Calculated properties

An O atom (bonded to 2 In, 1 Ga and 1 Zn at 1.85 to 2.31 Å) in non-crystalline InGaZnO4 formed by cooling at 3 kelvin per picosecond (defect-free, quenched sample 4) was studied in r²SCAN (remark: such values missed their lab check; a learned potential made the glass), where its C_Q (e²qQ/h) of ¹⁷O equals 2.57 MHz and its electric field gradient asymmetry parameter equals 0.59. Within r²SCAN, an O atom (bonded to 2 In, 1 Ga and 1 Zn at 2.00 to 2.33 Å) in non-crystalline In–Ga–Zn oxide with [In]:[Ga]:[Zn] = 10:1:1 (defect-free, quenched sample 1) (remark: such values missed their lab check; a learned potential made the glass) is found to have a C_Q (e²qQ/h) of ¹⁷O of 4.25 MHz and an electric field gradient asymmetry parameter of 0.09. An O atom (bonded to 1 In and 3 Zn at 1.99 to 2.17 Å) in non-crystalline In–Ga–Zn oxide with [In]:[Ga]:[Zn] = 2:1:3 (defect-free, quenched sample 2) was studied in r²SCAN (remark: such values missed their lab check; a learned potential made the glass), where its C_Q (e²qQ/h) of ¹⁷O equals 3.16 MHz and its electric field gradient asymmetry parameter equals 0.46. An O atom (bonded to 2 In and 2 Zn; 3.84 Å from the defect) at an O vacancy holding one H (charge -1; as H on metal; the missing O was bonded to 2 In and 1 Zn; nearest metals In at 1.7 Å, In at 2.1 Å, Zn at 2.1 Å, In at 3.4 Å and In at 3.5 Å) in amorphous In-Ga-Zn oxide (In:Ga:Zn = 4:2:3) was studied in HSE06 on r2SCAN geometries (remark: such values missed their lab check; a learned potential made the glass; metals trap two of the electrons, and in HSE06 such forms are almost never as stable as charge +1), where its C_Q (e²qQ/h) of ¹⁷O equals 1.91 MHz. Within HSE06 on r2SCAN geometries, an O atom (bonded to 3 In and 1 Zn; 2.90 Å from the defect) at interstitial H (charge -1; as H on metal; nearest metals Zn at 1.7 Å, In at 2.0 Å, Zn at 2.7 Å, In at 2.8 Å and In at 3.2 Å) in amorphous In-Zn oxide (In:Zn = 2:1) (remark: such values missed their lab check; a learned potential made the glass; usually not the lowest form at this charge; the sign means little, as η is near 1) is found to have a C_Q (e²qQ/h) of ¹⁷O of -2.03 MHz. An O atom (bonded to 2 In and 2 Ga; 3.31 Å from the defect) at interstitial H (charge -1; as H on metal; nearest metals In at 1.8 Å, In at 2.0 Å, Ga at 3.3 Å, Ga at 3.4 Å and Ga at 3.5 Å) in amorphous InGaO_x (In/Ga = 3/1) was studied in r²SCAN (remark: such values missed their lab check; a learned potential made the glass; usually not the lowest form at this charge; includes a lasting rearrangement of the glass), where its C_Q (e²qQ/h) of ¹⁷O equals 3.41 MHz and its electric field gradient asymmetry parameter equals 0.75. Within HSE06 on r2SCAN geometries, an O atom (bonded to 3 In; to 4 In without the defect; 2.06 Å from the defect) at interstitial H (charge +1; as a hydroxyl; nearest metals In at 2.5 Å, Zn at 2.6 Å, In at 2.8 Å, In at 2.8 Å and Zn at 2.8 Å) in non-crystalline In–Ga–Zn oxide with [In]:[Ga]:[Zn] = 3:1:1 (remark: such values missed their lab check; a learned potential made the glass; includes a lasting rearrangement of the glass) is found to have a C_Q (e²qQ/h) of ¹⁷O of 3.44 MHz. An O atom (bonded to 3 In and 1 Zn; 3.18 Å from the defect) at an O vacancy (charge +2; the missing O was bonded to 1 In and 3 Zn; nearest metals Zn at 2.0 Å, In at 2.3 Å, Zn at 2.4 Å, Zn at 2.5 Å and In at 3.6 Å) in non-crystalline In–Ga–Zn oxide with [In]:[Ga]:[Zn] = 5:1:6 was studied in r²SCAN (remark: such values missed their lab check; a learned potential made the glass), where its C_Q (e²qQ/h) of ¹⁷O equals 2.67 MHz and its electric field gradient asymmetry parameter equals 0.30. An O atom (bonded to 2 Ga and 1 Zn at 1.83 to 1.96 Å) in amorphous GaZnO_x (Ga/Zn = 1/1) (defect-free, quenched sample 1) was studied in r²SCAN (remark: such values missed their lab check; a learned potential made the glass), where its C_Q (e²qQ/h) of ¹⁷O equals 5.28 MHz and its electric field gradient asymmetry parameter equals 0.73. Within HSE06 on r2SCAN geometries, an O atom (bonded to 2 Ga and 2 Zn at 1.87 to 2.27 Å) in non-crystalline In–Ga–Zn oxide with [In]:[Ga]:[Zn] = 5:1:3 (defect-free, quenched sample 2) (remark: such values missed their lab check; a learned potential made the glass) is found to have a C_Q (e²qQ/h) of ¹⁷O of 3.31 MHz. An O atom (bonded to 4 Zn at 1.94 to 2.14 Å) in amorphous InZnO_x (In/Zn = 1/5) (defect-free, quenched sample 1) was studied in r²SCAN (remark: such values missed their lab check; a learned potential made the glass), where its C_Q (e²qQ/h) of ¹⁷O equals -2.06 MHz and its electric field gradient asymmetry parameter equals 0.64. Within HSE06 on r2SCAN geometries, an O atom (bonded to 1 In, 1 Ga and 1 Zn; 3.15 Å from the defect) at interstitial H (charge -1; as a hydroxyl; nearest metals Ga at 2.3 Å, In at 2.5 Å, In at 2.7 Å, In at 2.9 Å and Zn at 3.2 Å) in amorphous In-Ga-Zn oxide (In:Ga:Zn = 2:2:1) (remark: such values missed their lab check; a learned potential made the glass; metals trap two of the electrons, and in HSE06 such forms are almost never as stable as charge +1) is found to have a C_Q (e²qQ/h) of ¹⁷O of -6.19 MHz. An O atom (bonded to 3 Ga; 3.55 Å from the defect) at interstitial H (charge -1; as a hydroxyl; nearest metals Ga at 2.4 Å, In at 2.4 Å, Ga at 2.6 Å, Ga at 2.7 Å and Ga at 3.3 Å) in non-crystalline In–Ga–Zn oxide with [In]:[Ga]:[Zn] = 1:4:1 was studied in LAK on r2SCAN geometries (remark: such values missed their lab check; a learned potential made the glass; metals trap two of the electrons, and in HSE06 such forms are almost never as stable as charge +1; includes a lasting rearrangement of the glass), where its C_Q (e²qQ/h) of ¹⁷O equals 3.96 MHz. Within HSE06 on r2SCAN geometries, an O atom (bonded to 3 Ga at 1.78 to 1.93 Å) in amorphous Ga-Zn oxide (Ga:Zn = 2:1) (defect-free, quenched sample 1) (remark: such values missed their lab check; a learned potential made the glass) is found to have a C_Q (e²qQ/h) of ¹⁷O of 5.54 MHz. Within r²SCAN, an O atom (bonded to 2 In, 1 Ga and 1 Zn at 1.85 to 2.31 Å) in non-crystalline In–Ga–Zn oxide with [In]:[Ga]:[Zn] = 1:1:2 (defect-free, quenched sample 1) (remark: such values missed their lab check; a learned potential made the glass) is found to have a C_Q (e²qQ/h) of ¹⁷O of -2.82 MHz and an electric field gradient asymmetry parameter of 0.73. An O atom (bonded to 3 In and 1 Zn; 3.94 Å from the defect) at an O vacancy holding two H (charge +2; as one H on metal and a hydroxyl; the missing O was bonded to 2 In and 1 Zn; nearest metals In at 1.9 Å, Zn at 2.3 Å, In at 2.6 Å, Ga at 2.9 Å and Ga at 3.3 Å) in non-crystalline In–Ga–Zn oxide with [In]:[Ga]:[Zn] = 3:2:1 was studied in LAK on r2SCAN geometries (remark: such values missed their lab check; a learned potential made the glass), where its C_Q (e²qQ/h) of ¹⁷O equals 2.86 MHz. Within r²SCAN, an O atom (bonded to 1 In and 3 Zn at 1.92 to 2.19 Å) (the lower in coupling of 2 such) in non-crystalline In–Ga–Zn oxide with [In]:[Ga]:[Zn] = 1:1:4 (defect-free, quenched sample 3) (remark: such values missed their lab check; a learned potential made the glass) is found to have a C_Q (e²qQ/h) of ¹⁷O of 3.10 MHz and an electric field gradient asymmetry parameter of 0.40. An O atom (bonded to 2 Ga and 1 Zn at 1.84 to 2.05 Å) in amorphous In-Ga-Zn oxide (In:Ga:Zn = 1:2:1) (defect-free, quenched sample 4) was studied in r²SCAN (remark: such values missed their lab check; a learned potential made the glass), where its C_Q (e²qQ/h) of ¹⁷O equals 5.09 MHz and its electric field gradient asymmetry parameter equals 0.67. Within HSE06 on r2SCAN geometries, an O atom (bonded to 2 In, 1 Ga and 1 Zn; to 2 In and 1 Ga without the defect; 2.58 Å from the defect) at an O vacancy holding one H (charge +1; as H on metal; the missing O was bonded to 2 In, 1 Ga and 1 Zn; nearest metals Zn at 1.8 Å, In at 2.0 Å, In at 2.1 Å, Ga at 2.8 Å and Ga at 3.5 Å) in non-crystalline In–Ga–Zn oxide with [In]:[Ga]:[Zn] = 3:1:2 (remark: such values missed their lab check; a learned potential made the glass) is found to have a C_Q (e²qQ/h) of ¹⁷O of 3.10 MHz. Within LAK on r2SCAN geometries, an O atom (bonded to 2 In and 2 Zn; 2.57 Å from the defect) at an O vacancy holding one H (charge -1; as H on metal; the missing O was bonded to 1 In and 3 Zn; nearest metals Zn at 1.8 Å, Zn at 2.1 Å, In at 2.2 Å, Zn at 2.4 Å and Zn at 3.3 Å) in amorphous In-Zn oxide (In:Zn = 1:1) (remark: such values missed their lab check; a learned potential made the glass; it may ionize in a larger cell; metals trap two of the electrons, and in HSE06 such forms are almost never as stable as charge +1) is found to have a C_Q (e²qQ/h) of ¹⁷O of 1.68 MHz. An O atom (bonded to 1 In, 1 Ga and 2 Zn; 2.98 Å from the defect) at an O vacancy holding one H (charge +1; as H on metal; the missing O was bonded to 1 In, 1 Ga and 1 Zn; nearest metals Ga at 1.6 Å, Zn at 2.0 Å, In at 2.4 Å, Zn at 3.5 Å and Zn at 3.7 Å) in non-crystalline In–Ga–Zn oxide with [In]:[Ga]:[Zn] = 2:1:2 was studied in r²SCAN (remark: such values missed their lab check; a learned potential made the glass; the sign means little, as η is near 1), where its C_Q (e²qQ/h) of ¹⁷O equals 2.21 MHz and its electric field gradient asymmetry parameter equals 1. An O atom (bonded to 2 Ga and 1 Zn at 1.79 to 2.12 Å) in non-crystalline In–Ga–Zn oxide with [In]:[Ga]:[Zn] = 1:3:6 (defect-free, quenched sample 3) was studied in r2SCAN with semicore states (remark: such values missed their lab check; a learned potential made the glass), where its C_Q (e²qQ/h) of ¹⁷O equals -4.84 MHz. Within HSE06 on r2SCAN geometries, an O atom (bonded to 3 In and 1 Zn; 3.26 Å from the defect) at an O vacancy holding one H (charge +1; as H on metal; the missing O was bonded to 3 In and 1 Zn; nearest metals Zn at 1.9 Å, In at 2.2 Å, In at 2.4 Å, In at 2.6 Å and In at 3.5 Å) in non-crystalline In–Ga–Zn oxide with [In]:[Ga]:[Zn] = 2:1:1 (remark: such values missed their lab check; a learned potential made the glass) is found to have a C_Q (e²qQ/h) of ¹⁷O of -3.39 MHz. Within HSE06 on r2SCAN geometries, an O atom (bonded to 1 In and 2 Ga; 2.89 Å from the defect) at interstitial H (charge +1; as a hydroxyl; nearest metals In at 2.7 Å, Ga at 2.7 Å, In at 2.7 Å, Ga at 2.8 Å and In at 2.9 Å) in amorphous In-Ga oxide (In:Ga = 1:1) (remark: such values missed their lab check; a learned potential made the glass; includes a lasting rearrangement of the glass) is found to have a C_Q (e²qQ/h) of ¹⁷O of 3.33 MHz. Within HSE06 on r2SCAN geometries, an O atom (bonded to 1 In and 3 Zn at 1.96 to 2.12 Å) in amorphous In-Zn oxide (In:Zn = 1:3) (defect-free, quenched sample 4) (remark: such values missed their lab check; a learned potential made the glass) is found to have a C_Q (e²qQ/h) of ¹⁷O of -3.07 MHz. Within HSE06 on r2SCAN geometries, an O atom (bonded to 4 In; 3.36 Å from the defect) at an O vacancy (charge +2; the missing O was bonded to 3 In; nearest metals In at 2.5 Å, In at 2.9 Å, In at 3.2 Å, In at 3.6 Å and In at 3.8 Å) in In2O3 in the amorphous phase (remark: such values missed their lab check; a learned potential made the glass; includes a lasting rearrangement of the glass) is found to have a C_Q (e²qQ/h) of ¹⁷O of -2.82 MHz. Within LAK on r2SCAN geometries, an O atom (bonded to 1 In and 2 Ga; 3.37 Å from the defect) at an O vacancy (charge 0; the missing O was bonded to 2 In and 1 Ga; nearest metals Ga at 1.6 Å, In at 1.9 Å, In at 2.4 Å, Ga at 3.0 Å and Ga at 3.4 Å) in amorphous InGaO_x (In/Ga = 1/2) (remark: such values missed their lab check; a learned potential made the glass) is found to have a C_Q (e²qQ/h) of ¹⁷O of 5.16 MHz. An O atom (bonded to 3 In and 1 Ga; 3.00 Å from the defect) at an O vacancy (charge 0; the missing O was bonded to 2 In and 2 Ga; nearest metals Ga at 1.5 Å, Ga at 1.7 Å, In at 2.3 Å, In at 2.4 Å and Ga at 3.4 Å) in amorphous In-Ga-Zn oxide (In:Ga:Zn = 4:1:1) was studied in r²SCAN (remark: such values missed their lab check; a learned potential made the glass; the structure isn't a minimum in HSE06), where its C_Q (e²qQ/h) of ¹⁷O equals 2.18 MHz and its electric field gradient asymmetry parameter equals 0.44. Within r²SCAN, an O atom (neighbours Zn at 1.86 Å (which has 4 O), Zn at 1.87 Å (3 O), Zn at 1.95 Å (4 O); 2.81 Å from the defect) at an O vacancy holding two H (charge 0; as two H on metals; the missing O was bonded to 4 Zn; nearest metals Zn at 1.7 Å, Zn at 1.8 Å, Zn at 2.8 Å, Zn at 2.9 Å and Zn at 3.7 Å) in amorphous GaZnO_x (Ga/Zn = 1/5) (remark: such values missed their lab check; a learned potential made the glass) is found to have a C_Q (e²qQ/h) of ¹⁷O of 4.07 MHz and an electric field gradient asymmetry parameter of 0.57. An O atom (bonded to 2 Ga and 1 Zn; 3.74 Å from the defect) at an O vacancy (charge +2; the missing O was bonded to 1 Ga and 2 Zn; nearest metals Zn at 2.4 Å, Zn at 2.6 Å, Ga at 2.8 Å, Ga at 3.4 Å and Ga at 3.4 Å) in non-crystalline In–Ga–Zn oxide with [In]:[Ga]:[Zn] = 1:3:2 was studied in LAK on r2SCAN geometries (remark: such values missed their lab check; a learned potential made the glass), where its C_Q (e²qQ/h) of ¹⁷O equals 5.95 MHz. Within LAK on r2SCAN geometries, an O atom (bonded to 3 Ga; 3.62 Å from the defect) at interstitial H (charge -1; as a hydroxyl; nearest metals Ga at 2.4 Å, Ga at 2.4 Å, Ga at 2.8 Å, Ga at 3.0 Å and Ga at 3.3 Å) in amorphous Ga2O3 (remark: such values missed their lab check; a learned potential made the glass; metals trap two of the electrons, and in HSE06 such forms are almost never as stable as charge +1; includes a lasting rearrangement of the glass) is found to have a C_Q (e²qQ/h) of ¹⁷O of 5.39 MHz. An O atom (bonded to 3 In; 1.54 Å from the defect) at an O vacancy holding two H (charge +2; as one H on metal and a hydroxyl; the missing O was bonded to 3 In and 1 Ga; nearest metals In at 2.1 Å, Ga at 2.1 Å, In at 2.4 Å, In at 2.6 Å and In at 3.3 Å) in amorphous InGaO_x (In/Ga = 2/1) was studied in LAK on r2SCAN geometries (remark: such values missed their lab check; a learned potential made the glass), where its C_Q (e²qQ/h) of ¹⁷O equals -2.65 MHz.